First-principles data

r2SCAN predicts that an O atom (bonded to 2 In and 1 Ga; to 3 In and 1 Ga without the defect; 2.38 Å from the defect) at interstitial H (charge +1; as a hydroxyl; nearest metals In at 2.5 Å, In at 2.6 Å, In at 2.7 Å, Ga at 2.7 Å and Zn at 3.0 Å) in a-InGaZnO (In:Ga:Zn = 5:1:6) (remark: such values missed their lab check; a learned potential made the glass; the sign means little, as η is near 1) has a ¹⁷O NMR quadrupolar coupling parameter C_Q of 4.15 MHz and a quadrupolar asymmetry parameter η_Q of 0.90.
r2SCAN predicts that an O atom (bonded to 3 In and 1 Zn; 3.71 Å from the defect) at interstitial H (charge -1; as H on metal; nearest metals Zn at 1.7 Å, In at 1.9 Å, In at 2.7 Å, In at 3.3 Å and Ga at 3.3 Å) in a-InGaZnO (In:Ga:Zn = 5:1:3) (remark: such values missed their lab check; a learned potential made the glass; usually not the lowest form at this charge) has a ¹⁷O NMR quadrupolar coupling parameter C_Q of 1.83 MHz and a quadrupolar asymmetry parameter η_Q of 0.52.
LAK on r2SCAN geometries gives an O atom (bonded to 3 Ga; 2.84 Å from the defect) at an O vacancy (charge 0; the missing O was bonded to 3 Ga; nearest metals Ga at 1.7 Å, Ga at 1.7 Å, Ga at 2.1 Å, Ga at 3.1 Å and Ga at 3.2 Å) in amorphous Ga2O3 (remark: such values missed their lab check; a learned potential made the glass) a ¹⁷O NMR quadrupolar coupling parameter C_Q of 5.88 MHz.
LAK on r2SCAN geometries predicts that an O atom (bonded to 1 In and 2 Ga at 1.84 to 2.18 Å) (the lower in coupling of 2 such) in a-InGaO (In:Ga = 1:1) (pristine, quenched model 7) (remark: such values missed their lab check; a learned potential made the glass) has a ¹⁷O NMR quadrupolar coupling parameter C_Q of 4.39 MHz.
r2SCAN with semicore states predicts that an O atom (bonded to 2 In and 1 Ga at 1.84 to 2.16 Å) in amorphous In-Ga-Zn oxide (In:Ga:Zn = 3:2:1) (defect-free, quenched sample 7) (remark: such values missed their lab check; a learned potential made the glass) has a ¹⁷O NMR quadrupolar coupling parameter C_Q of 2.56 MHz.
r2SCAN predicts that an O atom (bonded to 1 In and 2 Zn; to 2 In and 2 Zn without the defect; 3.04 Å from the defect) at an O vacancy holding one H (charge -1; as H on metal; the missing O was bonded to 3 In and 1 Zn; nearest metals In at 2.0 Å, In at 2.0 Å, Zn at 2.3 Å, In at 2.7 Å and Zn at 3.2 Å) in a-InGaZnO (In:Ga:Zn = 4:2:3) (remark: such values missed their lab check; a learned potential made the glass; it may ionize in a larger cell; metals trap two of the electrons, and in HSE06 such forms are almost never as stable as charge +1) has a ¹⁷O NMR quadrupolar coupling parameter C_Q of 3.15 MHz and a quadrupolar asymmetry parameter η_Q of 0.43.
HSE06 on r2SCAN geometries gives an O atom (bonded to 2 Ga and 1 Zn; 2.87 Å from the defect) at an O vacancy holding one H (charge +1; as H on metal; the missing O was bonded to 2 Ga and 2 Zn; nearest metals Zn at 1.8 Å, Ga at 1.9 Å, Ga at 2.4 Å, Zn at 2.4 Å and Ga at 3.5 Å) in amorphous In-Ga-Zn oxide (In:Ga:Zn = 1:3:6) (remark: such values missed their lab check; a learned potential made the glass) a ¹⁷O NMR quadrupolar coupling parameter C_Q of 6.00 MHz.
HSE06 on r2SCAN geometries predicts that an O atom (bonded to 2 In, 1 Ga and 1 Zn; 3.60 Å from the defect) at an O vacancy holding two H (charge 0; as two H on metals; the missing O was bonded to 4 In; nearest metals In at 2.2 Å, In at 2.3 Å, In at 2.4 Å, In at 2.8 Å and Zn at 3.0 Å) in a-InGaZnO (In:Ga:Zn = 2:1:3) (remark: such values missed their lab check; a learned potential made the glass) has a ¹⁷O NMR quadrupolar coupling parameter C_Q of -3.13 MHz.
LAK on r2SCAN geometries gives an O atom (bonded to 2 In and 2 Ga at 1.93 to 2.21 Å) in a-InGaO (In:Ga = 1:5) (pristine, quenched model 5) (remark: such values missed their lab check; a learned potential made the glass; the sign means little, as η is near 1) a ¹⁷O NMR quadrupolar coupling parameter C_Q of 1.72 MHz.
r2SCAN predicts that an O atom (bonded to 1 In, 2 Ga and 1 Zn; 2.80 Å from the defect) at an O vacancy holding one H (charge -1; as H on metal; the missing O was bonded to 2 Ga and 1 Zn; nearest metals Ga at 1.3 Å, Ga at 1.7 Å, Zn at 2.1 Å, Ga at 3.0 Å and Ga at 3.5 Å) in a-InGaZnO (In:Ga:Zn = 1:4:1) (remark: such values missed their lab check; a learned potential made the glass; metals trap two of the electrons, and in HSE06 such forms are almost never as stable as charge +1) has a ¹⁷O NMR quadrupolar coupling parameter C_Q of -4.40 MHz and a quadrupolar asymmetry parameter η_Q of 0.88.
r2SCAN predicts that an O atom (bonded to 4 In; 3.88 Å from the defect) at an O vacancy (charge +2; the missing O was bonded to 2 In and 1 Ga; nearest metals Ga at 2.1 Å, In at 2.4 Å, In at 2.4 Å, Zn at 2.9 Å and In at 3.5 Å) in a-InGaZnO (In:Ga:Zn = 10:1:1) (remark: such values missed their lab check; a learned potential made the glass; the sign means little, as η is near 1) has a ¹⁷O NMR quadrupolar coupling parameter C_Q of 2.61 MHz and a quadrupolar asymmetry parameter η_Q of 0.97.
r2SCAN gives an O atom (bonded to 3 In and 1 Ga; 3.76 Å from the defect) at interstitial H (charge -1; as a hydroxyl; nearest metals Zn at 2.6 Å, In at 2.8 Å, Ga at 2.8 Å, In at 2.8 Å and Zn at 2.9 Å) in a-InGaZnO (In:Ga:Zn = 3:1:2) (remark: such values missed their lab check; a learned potential made the glass; it may ionize in a larger cell; metals trap two of the electrons, and in HSE06 such forms are almost never as stable as charge +1) a ¹⁷O NMR quadrupolar coupling parameter C_Q of -2.62 MHz and a quadrupolar asymmetry parameter η_Q of 0.57.
r2SCAN gives an O atom (bonded to 2 In and 1 Ga; 2.82 Å from the defect) at interstitial H (charge -1; as H on metal; nearest metals Ga at 1.6 Å, In at 2.3 Å, In at 3.0 Å, Ga at 3.4 Å and In at 3.5 Å) in a-InGaO (In:Ga = 3:1) (remark: such values missed their lab check; a learned potential made the glass; usually not the lowest form at this charge; includes a lasting rearrangement of the glass) a ¹⁷O NMR quadrupolar coupling parameter C_Q of 5.15 MHz and a quadrupolar asymmetry parameter η_Q of 0.50.
LAK on r2SCAN geometries gives an O atom (bonded to 3 Ga at 1.88 Å) in amorphous Ga-Zn oxide (Ga:Zn = 2:1) (defect-free, quenched sample 3) (remark: such values missed their lab check; a learned potential made the glass) a ¹⁷O NMR quadrupolar coupling parameter C_Q of 5.44 MHz.
r2SCAN with semicore states predicts that an O atom (bonded to 1 Ga and 2 Zn at 1.79 to 1.96 Å) (the higher in coupling of 2 such) in amorphous Ga-Zn oxide (Ga:Zn = 1:2) (defect-free, quenched sample 6) (remark: such values missed their lab check; a learned potential made the glass) has a ¹⁷O NMR quadrupolar coupling parameter C_Q of 5.01 MHz.
r2SCAN predicts that an O atom (bonded to 3 Ga; 3.03 Å from the defect) at an O vacancy (charge 0; the missing O was bonded to 3 Ga; nearest metals Ga at 1.4 Å, Ga at 1.6 Å, Ga at 2.6 Å, Ga at 3.3 Å and Ga at 3.3 Å) in a-GaZnO (Ga:Zn = 5:1) (remark: such values missed their lab check; a learned potential made the glass; includes a lasting rearrangement of the glass) has a ¹⁷O NMR quadrupolar coupling parameter C_Q of 2.82 MHz and a quadrupolar asymmetry parameter η_Q of 0.82.
HSE06 on r2SCAN geometries gives an O atom (bonded to 1 In, 1 Ga and 1 Zn; 3.19 Å from the defect) at two interstitial H from a split H2 (charge 0; as one H on metal and a hydroxyl; the metals nearest to either H are In at 1.9 Å, Zn at 2.4 Å, Zn at 2.4 Å, Zn at 2.5 Å and Zn at 2.5 Å) in a-InGaZnO (In:Ga:Zn = 2:1:2) (remark: such values missed their lab check; a learned potential made the glass) a ¹⁷O NMR quadrupolar coupling parameter C_Q of 5.32 MHz.
LAK on r2SCAN geometries gives an O atom (bonded to 1 In and 2 Ga; 3.78 Å from the defect) at an O vacancy holding two H (charge +2; as one H on metal and a hydroxyl; the missing O was bonded to 3 Ga; nearest metals Ga at 2.0 Å, Ga at 2.1 Å, Ga at 2.3 Å, Ga at 2.8 Å and Ga at 3.1 Å) in a-InGaO (In:Ga = 1:2) (remark: such values missed their lab check; a learned potential made the glass) a ¹⁷O NMR quadrupolar coupling parameter C_Q of 4.02 MHz.
r2SCAN with semicore states predicts that an O atom (bonded to 1 Ga and 3 Zn at 1.84 to 2.28 Å) in a-GaZnO (Ga:Zn = 1:1) (pristine, quenched model 4) (remark: such values missed their lab check; a learned potential made the glass) has a ¹⁷O NMR quadrupolar coupling parameter C_Q of -3.31 MHz.
r2SCAN predicts that an O atom (bonded to 4 In; 2.68 Å from the defect) at an O vacancy (charge +2; the missing O was bonded to 4 In; nearest metals In at 2.4 Å, In at 2.4 Å, In at 2.4 Å, In at 2.5 Å and In at 3.1 Å) in amorphous In2O3 (a-In2O3) (remark: such values missed their lab check; a learned potential made the glass) has a ¹⁷O NMR quadrupolar coupling parameter C_Q of 1.84 MHz and a quadrupolar asymmetry parameter η_Q of 0.73.
HSE06 on r2SCAN geometries predicts that an O atom (bonded to 2 In and 2 Zn; 3.26 Å from the defect) at an O vacancy holding one H (charge -1; as H on metal; the missing O was bonded to 1 In and 3 Zn; nearest metals Zn at 1.7 Å, Zn at 1.9 Å, In at 2.1 Å, Zn at 2.6 Å and Zn at 2.9 Å) in a-InZnO (In:Zn = 1:5) (remark: such values missed their lab check; a learned potential made the glass; it may ionize in a larger cell; metals trap two of the electrons, and in HSE06 such forms are almost never as stable as charge +1) has a ¹⁷O NMR quadrupolar coupling parameter C_Q of 2.98 MHz.
r2SCAN with semicore states predicts that an O atom (bonded to 3 In and 1 Zn at 1.98 to 2.59 Å) in a-InZnO (In:Zn = 2:1) (pristine, quenched model 4) (remark: such values missed their lab check; a learned potential made the glass) has a ¹⁷O NMR quadrupolar coupling parameter C_Q of -2.21 MHz.
r2SCAN with semicore states predicts that an O atom (bonded to 1 In and 2 Ga at 1.84 to 2.16 Å) in amorphous In-Ga-Zn oxide (In:Ga:Zn = 2:3:1) (defect-free, quenched sample 6) (remark: such values missed their lab check; a learned potential made the glass) has a ¹⁷O NMR quadrupolar coupling parameter C_Q of 5.17 MHz.
r2SCAN gives an O atom (bonded to 2 In, 1 Ga and 1 Zn; 3.64 Å from the defect) at interstitial H (charge +1; as a hydroxyl; nearest metals Ga at 2.4 Å, Zn at 2.5 Å, Ga at 3.2 Å, Ga at 3.3 Å and In at 3.4 Å) in amorphous InGaZnO4 (cooled at 270 K/ps) (remark: such values missed their lab check; a learned potential made the glass) a ¹⁷O NMR quadrupolar coupling parameter C_Q of 0.99 MHz and a quadrupolar asymmetry parameter η_Q of 0.72.